DFT results

compound  case  functional  remark  bulk energy of the parent phase with respect to monoclinic P21/c bulk [meV per cation]
a free-standing (011) film of 8 cation layers cut from polar orthorhombic (Pca21) ZrO2  polar axis c, 1×2 cell, with 1 × (OH⁻ added on the positive face and H⁺ added on the negative face) per 76 Å² cell  r2SCAN on r2SCAN+rVV10 geometries  not checked against measurements  50.0
free-standing (110) slab of tetragonal (P42/nmc) HfO2 with 6 cation layers  Miller indices referred to a 3.6 × 3.6 × 5.2 Å cell, 1 H2O adsorbed per 26 Å² surface cell on each side  r2SCAN on r2SCAN+rVV10 geometries  not checked against measurements  147.5